Calculated properties

Q: What does harmonic transition-state theory on RPBE//rev-vdW-DF2 give for the elementary reaction Rh(acac)3(ads) + O(ads) → Rh(CH3C(O)CHC(CH2)O)(acac)2(ads) + OH(ads) on the Rh(100) surface (acac: acetylacetonate)?
A: The log10 of the site-normalized forward rate constant in s⁻¹ at unit coverages, 200 °C is 5.5, the log10 of the site-normalized forward rate constant in s⁻¹ at unit coverages, 300 °C is 6.8, the log10 of the site-normalized forward rate constant in s⁻¹ at unit coverages, 400 °C is 7.6 and the log₁₀(k_−1/s⁻¹), reverse step, per site with θ = 1 for each reacting adsorbate, T = 300 °C is 1.6.